DFT results

[r2SCAN molecular dynamics] SiO₂, PKA on the Si sublattice, α-quartz structure, bonded to 4 O, 180-atom cell at 0 K, kicked about 3° off the line of one of its bonds, away from that neighbour, 66° from pointing at a bonded neighbour, 68° from the c axis, on a line that passes 1.4 Å from the Si atom 4.7 Å ahead, one trajectory after a recoil of 39.1 eV: kinetic energy of the primary knock-on atom at 37.21 fs = 3.45 eV, kinetic energy of the primary knock-on atom at 55.77 fs = 2.30 eV, kinetic energy of the primary knock-on atom at 81.69 fs = 0.45 eV, kinetic energy of the primary knock-on atom at 123.84 fs = 0.18 eV, kinetic energy of the primary knock-on atom at 186.12 fs = 0.33 eV, kinetic energy of the primary knock-on atom at 276.51 fs = 0.14 eV
[vdW-DF2] HfCl4 adsorbed on bare Cu(111), coverage 1.14 per nm², intact: shortest adsorbate–surface Hf–Cu distance = 2.98 Å
[HSE06 (partly with r2SCAN force constants) + T-matrix and Boltzmann transport] rutile SnO₂, Ti at the Sn position, neutral defects at 1e20 cm⁻³ (remark: the same calculation in r2SCAN missed its lab check): average rate of phonon scattering by defects at 1.5 THz = 0.33 ns⁻¹, average rate of phonon scattering by defects at 2 THz = 1.0 ns⁻¹, average rate of phonon scattering by defects at 3 THz = 7.7 ns⁻¹, average rate of phonon scattering by defects at 4 THz = 14 ns⁻¹, average rate of phonon scattering by defects at 6 THz = 39 ns⁻¹, average rate of phonon scattering by defects at 8 THz = 71 ns⁻¹
[DFT (PBEsol)] TiN(111), with a full layer of NH in the places of the next N, band of the N-H stretch of NH bonded to three Ti (12 modes per cell), cell covering 0.9 square nanometres (remark: such values missed their lab check in r2SCAN+rVV10; an idealized termination): intensity-weighted mean harmonic frequency = 3419 cm-1
[ωB97M-V//ωB97X-D3(BJ)] the gas-phase ion-pair formation e⁻ + VO2Cl → VO2⁺ + Cl⁻ + e⁻ (remark: not checked against measurements): thermochemical reaction threshold ΔE(0 K) = 9.29 eV
[PBE0-D3(BJ)] gaseous InH3(OH2): electric dipole moment = 3.38 D, HOMO eigenvalue = -7.57 eV, calculated E_LUMO − E_HOMO = 6.39 eV, vibrational zero-point energy = 110.1 kJ/mol, absolute entropy at 298 K (standard state) = 314 J/(mol K), ω of the strongest IR band (harmonic) = 1764 cm-1
[r2SCAN meta-GGA] low-density amorphous structure of InGaZnO₄ at 4.75 grams per cubic centimetre, O atom (bonded to 1 In and 2 Ga; 3.26 Å from the defect) at interstitial H (charge +1; as a hydroxyl; nearest metals Ga at 2.6 Å, In at 2.8 Å, Ga at 2.9 Å, Zn at 3.0 Å and Zn at 3.4 Å) (remark: such values missed their lab check; a learned potential made the glass): ¹⁷O C_Q = -5.46 MHz, quadrupolar asymmetry parameter η_Q = 0.67
[dielectric-dependent range-separated hybrid r2SCAN] substitutional Ga on the Se site in freestanding 2H-MoSe₂ monolayer: most stable charge state for E_F at midgap = 0.00 e, most positive thermodynamically stable charge = 1 e, lowest thermodynamically stable charge state = -1 e
[CCSD(T)//PBE0-D3(BJ)] the gas-phase reaction Zr(NMe2)3(OiPr) → ZrH(NMe2)3 + Me2CO (remark: not checked against measurements): heat of reaction at 298 K (ΔH, negative if exothermic) = 221.4 kJ/mol
[r2SCAN meta-GGA] a-InGaZnO (In:Ga:Zn = 2:3:1), O atom (bonded to 1 In, 1 Ga and 2 Zn; 3.14 Å from the defect) at interstitial H (charge -1; as H on metal; nearest metals Zn at 1.6 Å, Ga at 2.6 Å, Ga at 2.7 Å, Ga at 3.1 Å and Ga at 3.1 Å) (remark: such values missed their lab check; a learned potential made the glass; usually not the lowest form at this charge): ¹⁷O C_Q = 2.71 MHz, quadrupolar asymmetry parameter η_Q = 0.73
[HSE06 on r2SCAN geometries] amorphous oxide of In and Zn in the atomic ratio 1:3, O atom (bonded to 1 In and 3 Zn; 3.99 Å from the defect) at an O vacancy holding one H (charge -1; as H on metal; the missing O was bonded to 3 In and 1 Zn; nearest metals In at 1.7 Å, Zn at 2.0 Å, Zn at 2.2 Å, Zn at 2.7 Å and Zn at 3.0 Å) (remark: such values missed their lab check; a learned potential made the glass; it may ionize in a larger cell; metals trap two of the electrons, and in HSE06 such forms are almost never as stable as charge +1; the sign means little, as η is near 1): ¹⁷O C_Q = -1.33 MHz
[PBEsol + Boltzmann transport with a constant mean free path] MgAg2Zn (Fm-3m), r2SCAN structure (remark: the same calculation in r2SCAN missed its lab check): apparent carrier conc. n_Hall at 295 K (from magnitude of avg. R_H) = 11.6 ×10²² cm⁻³, carrier Hall mobility normalised to a mean free path of 1 nm at 295 K = 0.613 cm² V⁻¹ s⁻¹